We ran optB88-vdW//rev-vdW-DF2 on CHC* on Rh(100) (1.16 nm² cell) (remark: a forced packing, past saturation) and found that its mean energy of formation per adsorbate from CH4(g) and H2(g) at 10.3 per nm² is 3.07 eV and its mean energy of formation per adsorbate from CH4(g) and H2(g) at 11.2 per nm² is 3.33 eV.
We ran rev-vdW-DF2 on an ordered monolayer of the amine C10H6F17N (R-NH2 → RNH2*, R = 1H,1H,2H,2H-perfluorodecyl) on bare Ir(111) surface (2.24 molecules per nm², 1 per cell) (remark: not checked against measurements) and found that its work function of the unfunctionalized surface is 5.79 eV.
When an adsorbed iron cluster of 4 atoms on clean GaAs(110) is calculated with r2SCAN+rVV10 (remark: this method missed its lab check; reactions weren't searched for, so a lower one may exist), the relative energy of the surface-bond-cleaving geometry versus the lowest-lying intact geometry is -0.46 eV.
We ran r2SCAN+rVV10 on the etch step (*Si)3CH + HCl(g) → (*Si)3CCl + H2(g) (HCl replacing H) on 4H-SiC(000-1) surface with each topmost C atom terminated by one H atom (0.98 nm² cell) (remark: on the hexagonally stacked one of this polytype's two terraces; charges from the smooth valence density) and found that its Bader charge Q_B (reacting C, TS) is -1.92 e and its Bader charge Q_B (reacting Cl, TS) is -0.64 e.
We ran LDA on antipolar orthorhombic (Pbca) HfO2 with La on 6.25% of the cation sites and compensating vacancies on 1.56% of the O sites (clamped to the polar phase's (111) plane at -1% biaxial strain, in its own lowest orientation, one quasi-random Hf30La2O63 cell) (remark: not checked against measurements) and found that its computed electronic band gap (counting any defect levels) is 3.51 eV.
We ran HSE06 on an O vacancy with added NH near the a-HfO2/a-SiO2 interface (0.3 Å into the amorphous HfO2 from interface 1) (remark: one site in one model; this method missed its lab check) and found that its A_iso(177Hf) of the atom with the highest spin population, q = -1 is 21.8 MHz.
When the band of the O-C stretch of CH3 bonded to O (the lower in wavenumber of 2 such; one mode per cell) at the reacting site after the step Si-H* + Hf(OMe)4 → Si-Hf(OMe)3* + MeOH on Si(100)-(2×1), with one H on each dimer atom (1.2 nm² cell) is calculated with PBEsol (remark: the product may have lower forms), the average bond length for the stretching mode is 1.395 angstrom.
When an O vacancy near the interface of amorphous HfO2 on monolayer WSe2 (3.2 Å into the amorphous HfO2 from interface 1, at a site bonded to 3 Hf) is calculated with HSE06+D3(BJ) (remark: one site in one model; the defect moves or rebonds away from this site; this method missed its lab check), the E_t − E_V (+1/0, ML WSe2) is 1.70 eV, the ε(+1/0) below the CBM of monolayer WSe2 is 0.05 eV, the +1/0 trap level above the valence band edge of amorphous HfO2 is 4.05 eV and the E_C − E_t (+1/0, a-HfO2) is 1.51 eV.
We ran r2SCAN+rVV10 on the etch step (*O)3Si(NH2) + HF(g) + H2O(g) → (*O)3SiF + H2O(g) + NH3(g) (HF replacing NH2, with H2O as the proton's relay) on SiO2(101) surface in the α-cristobalite phase with a silanol number of 4.9 OH/nm² (single silanols) (1.63 nm² cell) (remark: not checked against measurements; a proton is already shared or passed in the adsorbed state; other bonds change too) and found that its total binding energy of the two coadsorbed reactants relative to the free molecules and surface (negative if bound) is -1.65 eV.
When an O vacancy near the interface of amorphous SiO2 on monolayer MoS2 (8.0 Å into the amorphous SiO2 from interface 1, total charge 0, reaction: Si-Si + H2 → Si-H + H-Si) is calculated with RPBE (remark: one path at one site in one model; may include a change elsewhere in the stack; not checked against measurements), the ΔE‡ (forward) is 1.87 eV, the reverse barrier is 3.10 eV and the ΔE_rxn is -1.22 eV.
We ran r2SCAN+rVV10 on a free-standing (101) film of 6 cation layers cut from tetragonal (P42/nmc) Hf0.5Zr0.5O2 (indexed on a 3.6 × 3.6 × 5.2 Å cell, Hf and Zr in alternate planes, with 2 H2O taken up on each face, doped with 2 Y for Hf and 1 O vacancy per 45 Å² cell, dopants in the second cation layer at the face with the higher vacuum level before doping) (remark: not checked against measurements; sensitive to the arrangement of H) and found that its change in vacuum level difference upon doping (initially higher-E_vac face minus initially lower-E_vac face) is 0.43 eV.
We ran harmonic transition-state theory on r2SCAN+rVV10//rev-vdW-DF2 on the reaction ZrCpCl* → Zr(Cp)* + Cl* on Si-terminated ZrSi2(021) (axes c < a < b) (remark: the same calculation in rev-vdW-DF2 missed its lab check on barriers) and found that its log10 of the forward rate constant in s⁻¹ at 200 °C is 5.5, its log10 of the forward rate constant in s⁻¹ at 300 °C is 6.8, its log10 of the forward rate constant in s⁻¹ at 400 °C is 7.7 and its log10 of the reverse rate constant in s⁻¹ at 300 °C, per site at unit coverages is 4.8.
When a non-defective Ga–O bond near the interface of amorphous SiO2 on the β-Ga2O3(-201) surface (0.0 Å into the β-Ga2O3 from interface 1, total charge 0, reaction: Ga-O + H2O → Ga-OH + H-O) is calculated with r2SCAN (remark: one path at one site in one model; the bonds that change differ from those named; not checked against measurements), the initial-state energy relative to the isolated neutral site and gas-phase H2O is -0.36 eV, the apparent activation energy relative to the separated neutral site and gas-phase H2O is 0.02 eV and the energy of the final state with respect to the neutral site plus free H2O is -0.78 eV.
We ran binary-encounter-Bethe (BEB) theory on G0W0 levels//ωB97X-D3(BJ) on gaseous InMe2(SH) (name: dimethyl(sulfanyl)indium) (remark: not checked against measurements) and found that its total electron ionization cross section at 70 eV is 15.4 Å², its total electron ionization cross section at 100 eV is 14.8 Å², its total electron ionization cross section at 200 eV is 11.6 Å², its total electron ionization cross section at 500 eV is 6.84 Å² and its total electron ionization cross section at 1000 eV is 4.17 Å².
When the (v_O–Hf_Al) defect complex in theta-Al2O3 (charge 0, spin 1/2, on the Al site with 6 O at a mean 1.93 Å and the O site with 3 Al at a mean 1.79 Å, about Cs symmetry, nucleus: O with 2 Al at 1.75 to 1.89 Å and 1 Hf at 2.07 Å, 2.07 Å from the atom with the most spin, mean of 2 alike) is calculated with PBEsol on HSE06 geometries (remark: the sign means little, as η is near 1), the eQV_zz/h at the ¹⁷O nucleus is -2.19 MHz.
We ran ωB97M-V/C-PCM//B3LYP-D4 on solution-phase (water) cleavage of the Si–C bond in the SiC or SiCO model cluster Si(OH)F2–CH2SiH3 by two HF (3 further explicit waters, etchant at 1 mol/L, its parts already together, associative path) (remark: this method missed its lab check) and found that its ΔG_RC relative to isolated reactants (T = 25 °C) is 36.4 kJ/mol, its Gibbs free energy of the first transition state (Si-F bond formation and 4 H transfers) relative to the separated reactants at 25 °C is 52.6 kJ/mol, its Gibbs free energy of the first intermediate (adduct) relative to the separated reactants at 25 °C is 28.0 kJ/mol, its relative Gibbs energy of TS2 (Si-F formation and H transfer, 25 °C, separated reactants = 0) is 57.9 kJ/mol, its Gibbs free energy of the second intermediate (adduct) relative to the separated reactants at 25 °C is 49.4 kJ/mol and its Gibbs energy of the third transition state relative to the separated reactants (Si-C breaks and 3 H transfers, 25 °C) is 142.8 kJ/mol.
We ran r2SCAN+rVV10 on GaN(0001) with three F for every four top Ga atoms, after adsorption of 5.7 HF per nm² (1.05 nm² cell) (remark: a rebuilt layer, which a real surface needn't reach; the polar slab has an unscreened field) and found that its mean net atomic charge (Bader) before modification, surface Ga that gains 1 added F neighbors is 1.77 e, its ⟨q_Bader⟩ after modification, surface Ga coordinated by 1 added F is 1.82 e, its mean bond length before surface modification of the Ga–F and Ga–N backbonds that stay unbroken (surface Ga that binds 1 of the added F atoms) is 1.960 angstrom and its average length of intact back bonds to F and N after modification, for surface Ga bonded to 1 added F is 1.988 angstrom.
We ran r2SCAN on PtAl2 in Fm-3m (fluorite-type structure, in biaxial tension in (111), equal strains in the plane, free along its normal) (remark: past the first instability in r2SCAN) and found that its ε_zz at ε_xx = ε_yy = 8% is -6.7 %, its ε_zz at ε_xx = ε_yy = 10% is -7.9 %, its ε_zz at ε_xx = ε_yy = 12% is -9.0 %, its ε_zz at ε_xx = ε_yy = 14% is -10.0 %, its ε_zz at ε_xx = ε_yy = 16% is -10.8 % and its ε_zz at ε_xx = ε_yy = 18% is -11.7 %.
When tungsten substituting for Al at the (211) twin boundary in θ-CuAl2 (1.36 solute atoms per nm²) is calculated with PBEsol (remark: not checked against measurements; may include another fault beside the boundary), the segregation energy relative to the equivalent site in bulk CuAl2 (negative if bound), most stable site is -0.79 eV.
We ran ωB97M-V/SMD//B3LYP-D4 on the first intermediate in the aqueous cleavage of the Si-O bond of SiF-O at a bridgehead of the cage Si(OSiH2O)3SiH (a cluster model of SiO2) by HF (3 further explicit waters, etchant at 1 mol/L, associative path; at this point: adduct) and found that its Si-O WBO (bond to leaving group) is 0.67, its q_IAO(central Si) is 1.95 e and its leaving O atom charge (IAO) is -1.02 e.
We ran HSE06 on r2SCAN geometries on an In atom (with a share of the trapped electrons; neighbours O at 2.12, 2.13, 2.16 and 2.47 Å; nearest metal In at 3.07 Å; 1.64 Å from the defect) at an O vacancy (charge 0; the missing O was bonded to 3 In; nearest metals In at 1.6 Å, In at 2.0 Å, In at 2.1 Å, Zn at 3.6 Å and Zn at 3.6 Å) in amorphous In-Zn oxide (In:Zn = 2:1) (remark: such values missed their lab check, which had only other elements; a learned potential made the glass; the sign means little, as η is near 1) and found that its indium-115 quadrupolar coupling C_Q is -111 MHz and its asymmetry η_Q of the quadrupole coupling tensor is 0.90.
When the reaction Mg* + 2 F* + CH4(g) → Mg vacancy + MgF(CH3)(g) + HF(g) at a top Mg atom (originally bonded to 3 O and 3 F) on fluorinated MgO(111), with 13.1 F per nm² (1.22 nm² cell) is calculated with HSE06-D3(BJ)//r2SCAN+rVV10 (remark: r2SCAN+rVV10 missed its lab check on which materials etch), the net reaction energy per atom removed is 9.04 eV.
We ran LAK with a full core hole on r2SCAN geometries on an O atom (of a hydroxyl; neighbours Ga at 1.93 Å (which has 4 O), In at 2.35 Å (6 O); H at 0.975 Å; 0.97 Å from the defect) at interstitial H (charge +1; as a hydroxyl; nearest metals Ga at 2.4 Å, In at 2.6 Å, In at 2.8 Å, Zn at 2.9 Å and Ga at 3.1 Å) in a-InGaZnO4 obtained at a quenching rate of 270 K ps⁻¹ (remark: such values missed their lab check; a learned potential made the glass) and found that its ΔE_onset (O K-edge XAS, relative to the same atom without the defect) is 2.13 eV and its O K-edge XANES centroid shift (same atom, with defect minus without) is 1.16 eV.
When a Ni_i center in α-MoTe2 is calculated with HSE06 (remark: a lower state may be missing; this method missed its lab check), the highest stable charge q is 1 e.
We ran HSE06-D3(BJ)//r2SCAN+rVV10 on the reaction Ti* + NbCl5(g) → [1 Nb in Ti's place, with 1 Cl adsorbed]* + TiCl4(g) at a top Ti atom (originally bonded to 5 O) on bare anatase TiO2(101) (1.55 nm² cell) (remark: not checked against measurements) and found that its reaction energy for the conversion step is -0.96 eV.
We ran r2SCAN on the (v_La–N_O) defect complex in rhombohedral perovskite LaAlO3 (charge +2, atom: O with 1 N at 1.29 Å, 2 Al at 2.08 to 2.19 Å and 2 La at 2.81 to 2.90 Å, 1.3 Å from the defect) and found that its ground-state Bader charge of O is -0.84 e.
When the recoil ejection of HfCl from the surface of reconstructed bare monoclinic HfO2(001) with O then replaced by 2 Cl at 2.8 per nm² (kick along the outward normal to the group HfCl as a whole with ligands that it shared with its neighbours, which has 5 Hf-O, 1 Hf-Cl and 1 Cl-Hf bonds to the surface and whose Hf lies 3.62 Å below the highest atom, 1.06 nm² cell at 0 K, one trajectory after a recoil of 25.31 eV) is calculated with r2SCAN molecular dynamics, the increase in potential energy at t = 10.66 fs is 2.04 eV, the increase in potential energy at t = 22.89 fs is 4.95 eV, the increase in potential energy at t = 36.2 fs is 7.03 eV, the increase in potential energy at t = 48.23 fs is 8.48 eV, the increase in potential energy at t = 63.84 fs is 10.06 eV and the increase in potential energy at t = 80.13 fs is 11.02 eV.
When titanium diffusing by the vacancy mechanism in OsAl in Pm-3m (starting from Ti on Os's site and a vacancy of Os, whose lowest pair has Ti moved to Al's site) is calculated with r2SCAN (remark: this method missed its lab check; an upper bound), the diffusion activation energy at constant vacancy concentration is 2.61 eV.
When the step HCOOH* → HCO* + OH* on the (10-15) surface of ruthenium precovered with 1.8 PhEt per nm² (1.69 nm² cell, PhEt: ethylbenzene) is calculated with r2SCAN+rVV10//rev-vdW-DF2 (remark: the same calculation in rev-vdW-DF2 missed its lab check on clean surfaces' barriers), the reverse reaction barrier with respect to separately adsorbed products is 1.08 eV.
When F on O's site next to O on N's site in Si2N2O in Cmc21 (charge +1, spin 1/2, about C1 symmetry, nucleus: F with 1 Si at 1.66 Å, part of the defect, 2.15 Å from the atom with the most spin) is calculated with r2SCAN on HSE06 geometries (remark: this charge is never the stable one), the atomic spin population (Voronoi partitioning) is 0.122 electrons.
When Fe on Ti's site in RuTi in Pm-3m is calculated with r2SCAN, the Fe Bader charge is 0.48 e, the Fe magnetic moment is 3.40 μ_B, the trace of the relaxation volume tensor is -2.3 Å³, the minimum Fe-Ru distance is 2.67 angstrom and the minimum Fe-Ti distance is 3.02 angstrom.
We ran optB88-vdW on rev-vdW-DF2 geometries on an ordered monolayer of the alcohol C8H18O (R-OH → RO* + ½ H2, R = octyl) on bare NiAl(110) (remark: not checked against measurements; a small difference, which magnifies errors) and found that its differential reaction energy per molecule from 3.46 to 4.33 molecules/nm² (negative = favorable) is -2.3 eV.